First-principles data

HfW2RuO8 (Cmm2), (010) surface, 10.3 Å thick film by r2SCAN+rVV10 => work function 4.2 eV
TaV3Ga2C2 (P3m1), (11-20) surface, 5.9 Å film by GGA-PBEsol => density of states within about 0.2 eV of the Fermi level 0.733 states/eV per atom